First-principles data

Compound	Space group	Theory	Formation energy calculated with a machine-learned force field (MLFF) [eV atom⁻¹]	MLIP-predicted E(compound) − E(mixture of competing compositions) [meV per atom]	Machine-learned force field (MLFF) pressure in the DFT-optimised unit cell [GPa]
Mg4W3Mo2N10H2	P63/mmc	the learned potential PET-MAD (at r²SCAN+rVV10's structures)	-0.938	0.0	1.8